DFT results

Formula & System & Theory & Remark & Energy relative to adsorbed H [eV] \\
\hline
subsurface H interstitial in Mo(110) & H coverage 10.7 atoms/nm² (6 per cell), most weakly bound atom at its most stable subsurface site within 2.15 Å of the surface, the rest staying adsorbed & RPBE on rescaled rev-vdW-DF2 geometries & the same calculation in rev-vdW-DF2 missed its lab check on pure metals & 1.04 \\
H incorporated interstitially just under the mixed Co–Si termination of CoSi(100) & adsorbate density 10.3 H nm⁻² (8/cell), lowest-energy position of the weakest-bound atom for depths from 2.15 to 4.3 Å, remaining adsorbates on the surface & rev-vdW-DF2 & this method missed its lab check on pure metals; metastable, as a structure with two adatoms bonded lies lower; reference state: metastable, as a structure with two adatoms bonded lies lower & 1.08 \\